First-principles data

When a diiron arsenide/gallium nitride (0001) stack is calculated with r2SCAN with HSE06 band edges (remark: this method failed its lab check), the Φ_Bn is 0.28 eV and the Φ_Bp is 2.88 eV.

We ran r2SCAN+rVV10 with HSE06 band edges on a Pm-3n Mo3Ga (110)/F-43m zinc selenide (110) stack (remark: this method failed a lab check: a barrier's change between two metals on one substrate) and found that its Φ_Bn is 0.85 eV and its Φ_Bp is 1.49 eV.

We ran r2SCAN with HSE06 band edges on a VIr/AlGaN2 (0001) stack (remark: this method failed its lab check) and found that its Φ_Bn is 2.01 eV and its Φ_Bp is 2.18 eV.

We ran r2SCAN+rVV10 with HSE06 band edges on Pm-3m Ti3AlN(110) on I-43d Sc4C3(110) (remark: this method failed a lab check: a barrier's change between two metals on one substrate) and found that its Φ_Bn is 0.44 eV and its Φ_Bp is 0.53 eV.